Calculated properties

| compound | space group | system | method | remark | result |
|---|---|---|---|---|---|
| ordered W₀.₅Mo₀.₅Se₂ | - | 2D sheet, +2.25% uniaxial strain along a shortest lattice vector, other dimensions held | Stillinger-Weber (force field) | - | E_strained − E_unstrained 5.743 meV/atom; uniaxial membrane stress (negative in compression) 2.567 N/m |
| cubic perovskite calcium hafnate | - | at 9 GPa | r²SCAN | - | m_e* 0.50 m_0 |
| trigonal ordered MoS₁.₅Te₀.₅ | P3m1 | - | revPBE | - | calculated E_g^dir 0.969 eV |
| Pb2ZrTiO6 | P4/mmm | started as P4/mmm | PBE | doubtful | m_e* 0.28 m_0 |
| orthorhombic BiNbSe₄ (bismuth niobium selenide) | Cmmm | - | PBE | - | total DOS at the Fermi energy 0.249 states/eV per atom |
| trigonal HfWN₂ (hafnium tungsten nitride) | P3̄m1 | +1% biaxial strain in the (10-10) plane | PBEsol | - | volume 11 Å³ per atom |
| monoclinic HfSn₃S₃Se₅ | Pm | -2.25% biaxial strain in the (001) plane | SevenNet-0+D3(BJ) (machine-learned potential) | - | E_strained − E_unstrained 8.625 meV/atom; average in-plane stress (σ_xx + σ_yy)/2 (tensile > 0) -2.629 GPa |
| orthorhombic ordered In₀.₅Ga₀.₅P₀.₅Sb₀.₅ | Pmm2 | - | PBE | - | unit-cell edge length a 4.253 angstrom; unit-cell parameter b 4.313 angstrom; c 6.130 angstrom; crystal density 4.980 g cm⁻³; mean nearest-neighbor separation 2.559 angstrom |